Within PET-OMat-S (machine-learned potential), trigonal Eu2H3Cl [P-3m1] is found to have a volume of 16.0 Å³/atom.